DFT results

bare α-Al2O3(0001), recoil ejection of Al from the surface, kick 25° from the outward normal at a random open azimuth to the Al atom, which has 3 Al-O bonds to the surface and is outermost, 1.37 nm² cell at 0 K
functional: r2SCAN molecular dynamics
remark: not checked against measurements
estimated outward kinetic energy of the ejected Al atom after a recoil of 18.42 eV: 0.30 eV
estimated outward kinetic energy of the ejected Al atom after a recoil of 19.43 eV: 1.12 eV
estimated outward kinetic energy of the ejected Al atom after a recoil of 22.52 eV: 3.87 eV

pristine aluminum (100) surface, recoil ejection of Al from the surface, kick along the outward normal to the Al atom, which has 8 Al-Al bonds to the surface and is outermost, 1.27 nm² cell at 0 K
functional: r2SCAN molecular dynamics
remark: not checked against measurements
estimated outward kinetic energy of the ejected Al atom after a recoil of 4.473 eV: 0.15 eV
estimated outward kinetic energy of the ejected Al atom after a recoil of 6.179 eV: 1.89 eV